At the r2SCAN+U level, the cesium thallium copper fluoride CsTl2Cu2F7 (I4/mmm) shows a field gradient Vzz (Cs) of -0.81 ×10²¹ V/m², a field gradient's asymmetry (Cs) of 0.00, a quadrupole coupling size (Cs) of 0.067 MHz, a highest NQR line (Cs) of 0.014 MHz, a field gradient Vzz (Tl) of -1.18 ×10²¹ V/m² and a field gradient's asymmetry (Tl) of 0.00.
According to r2SCAN+rVV10, the potassium calcium indium chloride KCaInCl4 (I4mm) has a field gradient Vzz (K) of -1.29 ×10²¹ V/m², a field gradient's asymmetry (K) of 0.00, a quadrupole coupling size (K) of 1.88 MHz, a highest NQR line (K) of 0.940 MHz, a field gradient Vzz (Ca) of 0.55 ×10²¹ V/m² and a field gradient's asymmetry (Ca) of 0.00.
According to r2SCAN+U, Mg2FeWO6 (P1) has a field gradient Vzz (Fe) of 16.6 ×10²¹ V/m², a field gradient's asymmetry (Fe) of 0.14, a field gradient Vzz (W) of 10.1 ×10²¹ V/m² and a field gradient's asymmetry (W) of 0.54.
At the r²SCAN level, intermetallic CrCo2Ni (P4/mmm) shows a field gradient Vzz (Cr) of -0.19 ×10²¹ V/m², a field gradient's asymmetry (Cr) of 0.00, a quadrupole coupling size (Cr) of 0.677 MHz, a highest NQR line (Cr) of 0.339 MHz, a field gradient Vzz (Co) of -1.41 ×10²¹ V/m² and a field gradient's asymmetry (Co) of 0.29.
According to r²SCAN, intermetallic BaIn2Sn6 (Immm) has a field gradient Vzz (Ba) of 9.46 ×10²¹ V/m², a field gradient's asymmetry (Ba) of 0.37, a quadrupole coupling size (Ba) of 54.0 MHz, a highest NQR line (Ba) of 27.6 MHz, a field gradient Vzz (In) of 3.03 ×10²¹ V/m² and a field gradient's asymmetry (In) of 0.61.
According to r2SCAN+rVV10, cubic cesium europium trichloride has a field gradient Vzz (Cs) of 0.00 ×10²¹ V/m², a field gradient Vzz (Eu) of 0.00 ×10²¹ V/m², a field gradient Vzz (Cl) of 1.33 ×10²¹ V/m², a field gradient's asymmetry (Cl) of 0.00, a quadrupole coupling size (Cl) of 2.62 MHz and a highest NQR line (Cl) of 1.31 MHz.
According to r²SCAN, intermetallic Ti2PtGa (P4/mmm) has a field gradient Vzz (Ti) of -2.83 ×10²¹ V/m², a field gradient's asymmetry (Ti) of 0.01, a quadrupole coupling size (Ti) of 16.9 MHz, a highest NQR line (Ti) of 3.62 MHz, a field gradient Vzz (Ga) of -6.08 ×10²¹ V/m² and a field gradient's asymmetry (Ga) of 0.00.
According to r²SCAN, intermetallic HfTaNb3 (Cmcm) has a field gradient Vzz (Hf) of 3.67 ×10²¹ V/m², a field gradient's asymmetry (Hf) of 0.66, a quadrupole coupling size (Hf) of 299 MHz, a highest NQR line (Hf) of 61.1 MHz, a field gradient Vzz (Ta) of -1.39 ×10²¹ V/m² and a field gradient's asymmetry (Ta) of 0.82.
According to r²SCAN, the scandium vanadium zinc carbide Sc2V4Zn3C3 (C2/c) has a field gradient Vzz (Sc) of 3.11 ×10²¹ V/m², a field gradient's asymmetry (Sc) of 0.27, a quadrupole coupling size (Sc) of 16.5 MHz and a highest NQR line (Sc) of 3.52 MHz.
At the r²SCAN level, FeCoPdPt (I-4m2) shows a field gradient Vzz (Pd) of 4.00 ×10²¹ V/m², a field gradient's asymmetry (Pd) of 0.00, a quadrupole coupling size (Pd) of 63.8 MHz and a highest NQR line (Pd) of 19.1 MHz.
At the r²SCAN level, the calcium silver germanide Ca2AgGe (P4/mmm) shows a field gradient Vzz (Ca) of -1.31 ×10²¹ V/m², a field gradient's asymmetry (Ca) of 0.08, a quadrupole coupling size (Ca) of 1.30 MHz, a highest NQR line (Ca) of 0.277 MHz, a field gradient Vzz (Ag) of -5.19 ×10²¹ V/m² and a field gradient's asymmetry (Ag) of 0.00.
At the r2SCAN+U+rVV10 level, MnBr2Cl (Pnna) shows a field gradient Vzz (Mn) of 1.69 ×10²¹ V/m², a field gradient's asymmetry (Mn) of 0.15, a quadrupole coupling size (Mn) of 13.5 MHz, a highest NQR line (Mn) of 4.02 MHz, a field gradient Vzz (Br) of -30.7 ×10²¹ V/m² and a field gradient's asymmetry (Br) of 0.75.
According to r2SCAN+U, the cesium thallium plutonium bromide CsTl2PuBr6 (P2_1/c) has a field gradient Vzz (Cs) of -5.99 ×10²¹ V/m², a field gradient's asymmetry (Cs) of 0.43, a quadrupole coupling size (Cs) of 0.497 MHz, a highest NQR line (Cs) of 0.104 MHz, a field gradient Vzz (Tl) of 3.62 ×10²¹ V/m² and a field gradient's asymmetry (Tl) of 0.33.
According to r2SCAN+rVV10, Y8Si3AsTe3 (R-3m) has a field gradient Vzz (Te) of -3.18 ×10²¹ V/m² and a field gradient's asymmetry (Te) of 0.99.
According to r²SCAN, intermetallic BaAg2Sn2 (I4/mmm) has a field gradient Vzz (Ba) of 2.09 ×10²¹ V/m², a field gradient's asymmetry (Ba) of 0.00, a quadrupole coupling size (Ba) of 11.9 MHz, a highest NQR line (Ba) of 5.97 MHz, a field gradient Vzz (Ag) of -0.95 ×10²¹ V/m² and a field gradient's asymmetry (Ag) of 0.00.
At the r²SCAN level, YCo4As2 (P42/mnm) shows a field gradient Vzz (Y) of -3.17 ×10²¹ V/m², a field gradient's asymmetry (Y) of 0.39, a field gradient Vzz (Co) of -1.47 ×10²¹ V/m², a field gradient's asymmetry (Co) of 0.93, a quadrupole coupling size (Co) of 14.9 MHz and a highest NQR line (Co) of 2.89 MHz.
At the r²SCAN level, the iron nickel phosphide FeNiP (P-62m) shows a field gradient Vzz (Fe) of -4.99 ×10²¹ V/m², a field gradient's asymmetry (Fe) of 0.50, a field gradient Vzz (Ni) of -0.83 ×10²¹ V/m², a field gradient's asymmetry (Ni) of 0.23, a quadrupole coupling size (Ni) of 3.26 MHz and a highest NQR line (Ni) of 1.65 MHz.
According to r2SCAN+rVV10, the rubidium gold telluride Rb3AuTe (P2_1/m) has a field gradient Vzz (Te) of -5.18 ×10²¹ V/m² and a field gradient's asymmetry (Te) of 0.93.
At the r²SCAN level, intermetallic TiNb2Pt (P4_2/mmc) shows a field gradient Vzz (Ti) of 1.52 ×10²¹ V/m², a field gradient's asymmetry (Ti) of 0.00, a quadrupole coupling size (Ti) of 9.06 MHz, a highest NQR line (Ti) of 1.94 MHz, a field gradient Vzz (Nb) of 10.1 ×10²¹ V/m² and a field gradient's asymmetry (Nb) of 0.01.
At the r²SCAN level, intermetallic LaPd4In2Ga (R-3m) shows a field gradient Vzz (La) of -4.19 ×10²¹ V/m², a field gradient's asymmetry (La) of 0.00, a quadrupole coupling size (La) of 20.9 MHz, a highest NQR line (La) of 4.48 MHz, a field gradient Vzz (In) of 8.09 ×10²¹ V/m² and a field gradient's asymmetry (In) of 0.00.
At the r²SCAN level, intermetallic Mn2Ir9Zn (P4/mmm) shows a field gradient Vzz (Mn) of -0.89 ×10²¹ V/m², a field gradient's asymmetry (Mn) of 0.54, a quadrupole coupling size (Mn) of 7.14 MHz, a highest NQR line (Mn) of 2.04 MHz, a field gradient Vzz (Zn) of 0.84 ×10²¹ V/m² and a field gradient's asymmetry (Zn) of 0.03.
At the r2SCAN+U+rVV10 level, the thallium calcium titanium chloride TlCaTiCl6 (C2/c) shows a field gradient Vzz (Ti) of 8.68 ×10²¹ V/m², a field gradient's asymmetry (Ti) of 0.05, a quadrupole coupling size (Ti) of 51.9 MHz and a highest NQR line (Ti) of 11.1 MHz.
According to r²SCAN, FrAsBrF3 (C2/m) has a field gradient Vzz (Br) of -6.63 ×10²¹ V/m², a field gradient's asymmetry (Br) of 0.01, a quadrupole coupling size (Br) of 49.5 MHz and a highest NQR line (Br) of 24.7 MHz.
At the r²SCAN level, intermetallic Mg5Ni (C2/m) shows a field gradient Vzz (Ni) of -1.23 ×10²¹ V/m², a field gradient's asymmetry (Ni) of 0.73, a quadrupole coupling size (Ni) of 4.84 MHz and a highest NQR line (Ni) of 2.62 MHz.